{"compound": "Heusler Ru2HfSn", "space_group": "Fm-3m", "system": "on the r2SCAN structure", "method": "RPA", "cohesive energy (Ec) [eV atom⁻¹]": 6.42}